formula  space group  case  method  remark  result  lab value
K₂Sn₂O₃(201̄) slab  C2/m  -  DFT (r2SCAN)  -  ionization potential 3.58 eV  -
MnNi₂CdSb₂  I4̄2d  -  DFT (r2SCAN)  -  largest atomic moment 4.01 μB; magnetisation 0.44 T; size of the spin polarisation at Fermi level 4 %; lead of parallel spins over the best other order 32 meV per magnetic atom  -
La3IrO6  P21/c  (100) surface  DFT (r2SCAN)  -  surface energy 1.01 J/m²  -
Sr₂Cu₂ZrSe₅  C2/m  -  hybrid DFT (HSE06)  -  calculated band gap 0.74 eV  -
HgWO₄  Pca2₁  -  r²SCAN+rVV10  -  calculated least direct gap 2.67 eV  -
Li2SrO2  P-3m1  -  DFT (r2SCAN)  -  density 3.71 g/cm³; energy above competing phases 71 meV/atom; cohesive energy 4.43 eV/atom  -
Cs₂Ga₂Te₅  C2/c  -  r²SCAN+rVV10, with faces that a learned potential relaxed and DFT didn't  -  formation energy of a 5 nm particle, from slabs that a learned potential relaxed and DFT didn't -0.705 eV per atom  -
CsLiZn₁₀Al₂  I4/m  -  r²SCAN+rVV10  -  formation energy -0.05 eV per atom  -
rock-salt CrN(211) slab  -  -  DFT (r2SCAN)  -  surface energy 3.12 J/m²  -
ScHf₄Te₄  I4/m  -  DFT (PBEsol)  -  shear modulus 42 GPa; Young's modulus 108 GPa  -
Cu₅Si  P2₁  -  DFT (r2SCAN)  -  density 8.19 g/cm³; energy above competing phases -3 meV/atom; cohesive energy 4.09 eV/atom; states at Fermi level 0.20 per eV per atom  Cu5Si (γ, β-Mn type, P4132): density = 7.94 g/cm³
MgCdBe₂Te₄  Pc  -  DFT (r2SCAN)  -  shear modulus 23 GPa; Young's modulus 60 GPa  -
Sr5Te2S3  R-3m  -  r²SCAN+rVV10  -  bulk modulus 46 GPa  -
Sr2Pt(OH)2S2  C2/m  -  DFT (r2SCAN)  -  bulk modulus 49 GPa  -
CaTi₅O₁₁  Pnma  -  DFT (r2SCAN)  -  shear modulus 74 GPa; Young's modulus 194 GPa  -
MgTi3N4  Cmmm  (201) surface  DFT (r2SCAN)  on (201), C next to Ti, H to N and Ti  barrier to splitting adsorbed CH4 in r2SCAN 1.33 eV; barrier to splitting gaseous CH4 in r2SCAN 1.23 eV; transition-state energy for splitting CH4 in r2SCAN 1.23 eV  -